Formula; Symmetry; System; Method; Remark; Result
OsCu3; #123; on the lattice of FeCu3; GGA-PBE; -; "DOS near EF (about ±0.2 eV) 0.715 states/eV per atom; mean carrier speed at the Fermi energy 5.005 10⁵ m/s"
GaAl; R-3m; +3% biaxial strain in the (10-10) plane, other dimensions held; GGA-PBEsol; -; "DOS near EF (about ±0.2 eV) 0.420 states/eV per atom; ⟨σ∥⟩ (tension positive) 3.666 GPa"
Pd2CuSn; Pmm2; -; r2SCAN+rVV10; -; DOS near EF (about ±0.2 eV) 0.382 states/eV per atom
CuIn2GeO6; #187; -; PBEsol+D3(BJ); doubtful; "DOS near EF (about ±0.2 eV) 0.114 states/eV per atom; spin polarisation of the electronic states near the Fermi level 21.64 %"
WMoC; #156; -; revPBE; -; "DOS near EF (about ±0.2 eV) 0.470 states/eV per atom; mean carrier speed at the Fermi energy 6.510 10⁵ m/s"
Y2Re4SnGeC2; #38; -; GGA-PBEsol; -; DOS near EF (about ±0.2 eV) 0.646 states/eV per atom
ZrHfCN; Cm; -; PW91; -; DOS near EF (about ±0.2 eV) 0.240 states/eV per atom
PbVO2Se; P4/mmm; on the lattice of PbZrO2Se; GGA-PBEsol; -; "DOS near EF (about ±0.2 eV) 0.423 states/eV per atom; spin polarisation of the electronic states near the Fermi level 93.82 %; highest spin moment of any atom 1.049 Bohr magnetons"
NbFeCoSi; #216; +1.5% uniaxial strain along [110]; GGA-PBEsol; -; "DOS near EF (about ±0.2 eV) 0.318 states/eV per atom; mean carrier speed at the Fermi energy 2.552 10⁵ m/s; spin polarisation of the electronic states near the Fermi level 83.97 %; highest spin moment of any atom 1.090 Bohr magnetons; strain energy Es 1.816 meV atom⁻¹; uniaxial stress σ (positive in tension) 3.374 GPa"
LiCo2GaO4; #12; -; r2SCAN+SOC; doubtful; DOS near EF (about ±0.2 eV) 0.063 states/eV per atom
Co2Ni2GeSi3; #6; -; GGA-PBEsol; -; DOS near EF (about ±0.2 eV) 0.361 states/eV per atom
MgAl3; #65; +1.5% biaxial strain in the (001) plane; r²SCAN; -; "DOS near EF (about ±0.2 eV) 0.367 states/eV per atom; ⟨σ∥⟩ (tension positive) 1.591 GPa"
Ti2S3Se; #156; -; GGA-PBE; -; DOS near EF (about ±0.2 eV) 0.198 states/eV per atom
Pt2CuAl5; Pm; +3% biaxial strain in the (010) plane; TPSS; -; DOS near EF (about ±0.2 eV) 0.330 states/eV per atom
AuZnGa; #216; -; LDA (VWN); -; "DOS near EF (about ±0.2 eV) 0.336 states/eV per atom; mean carrier speed at the Fermi energy 11.95 10⁵ m/s"
TaSi4C5; #156; +0.75% biaxial strain in the (0001) plane; GFN1-xTB (tight binding); -; "DOS near EF (about ±0.2 eV) 0.345 states/eV per atom; strain energy Es 1.553 meV atom⁻¹; ⟨σ∥⟩ (tension positive) 2.991 GPa"